DFT results

amorphous ternary oxide containing gallium and zinc in a mole ratio of 2 to 1, Ga atom (with a share of the trapped electrons; neighbours O at 1.83, 1.89 and 1.90 Å; nearest metal Ga at 2.47 Å; 1.27 Å from the defect) at an O vacancy with one H 3.5 Å away (charge -1; as H on metal; the missing O was bonded to 2 Ga and 1 Zn; the metals nearest to the vacant site are Ga at 1.3 Å, Ga at 1.8 Å, Zn at 2.1 Å, Ga at 3.2 Å and Ga at 3.5 Å) by LAK on r2SCAN geometries (remark: such values missed their lab check; a learned potential made the glass; metals trap two of the electrons) → C_Q(⁷¹Ga) 19.2 MHz, quadrupolar asymmetry parameter ηQ 0.25